Simulation summary

In$_{4}$P$_{2}$AsSb [P-4m2] (under 4 GPa pressure) was studied in MACE-MPA-0 (machine-learned potential), where its lowest optical-branch frequency at the BZ center (negative for an imaginary mode) equals 42.02 cm^-1.
Within GFN1-xTB (tight binding), a 2D sheet of NbS$_{2}$ (under an in-plane biaxial strain of +6%) is found to have a lowest optical-branch frequency at the BZ center (negative for an imaginary mode) of 139.9 cm^-1.
Within GFN1-xTB (tight binding), InGaN2 [P-4m2] is found to have a lowest optical-branch frequency at the BZ center (negative for an imaginary mode) of 103.1 cm^-1.
Within MACE-MPA-0 (machine-learned potential), NbTeF$_{2}$ [P4/mmm] (+1.2% biaxial strain parallel to (001)) is found to have a lowest optical-branch frequency at the BZ center (negative for an imaginary mode) of -145.7 cm^-1.
ordered Ta$_{0.5}$Nb$_{0.5}$P [Imm2] was studied in DFT-PBE, where its lowest optical-branch frequency at the BZ center (negative for an imaginary mode) equals 158.9 cm^-1.
TiAl [P-6m2] (-2% biaxial strain parallel to (0001)) was studied in DFT (LDA), where its lowest optical-branch frequency at the BZ center (negative for an imaginary mode) equals 186.1 cm^-1.
In$_{2}$ScAlN$_{4}$ [Cm] was studied in DFT-PBE, where its lowest optical-branch frequency at the BZ center (negative for an imaginary mode) equals 94.23 cm^-1, its mean clamped-ion dielectric constant equals 6.635 and its direction-averaged n(0) equals 2.576.
Within rigid-ion Morse (force field), MgGeO$_{3}$ [R32] is found to have a lowest optical-branch frequency at the BZ center (negative for an imaginary mode) of 188.2 cm^-1.
Within DFT-PBE, AlNbO4 [Pnc2] (-2.25% biaxial strain in the (100) plane) is found to have a lowest optical-branch frequency at the BZ center (negative for an imaginary mode) of 149.1 cm^-1.
Within PET-OMat-S (machine-learned potential), K$_{3}$In$_{3}$Bi$_{2}$ [P-6m2] is found to have a lowest optical-branch frequency at the BZ center (negative for an imaginary mode) of -34.59 cm^-1.
Within DFT-PBE, Al2CO [R3m] is found to have a lowest optical-branch frequency at the BZ center (negative for an imaginary mode) of 186.5 cm^-1.
Within MACE-MPA-0 (machine-learned potential), hexagonal WN [P-6m2] ([11-20] axis strained uniaxially by -1.5%) is found to have a lowest optical-branch frequency at the BZ center (negative for an imaginary mode) of 474.8 cm^-1.